First-principles data

At the r2SCAN meta-GGA level, La1 O6 Ru2 Sr1 (Pmn21) shows a 2p-projected electron count per O site in the occupied bands of 4.9 and an occupied O 2p band centre relative to EF of -4.67 eV.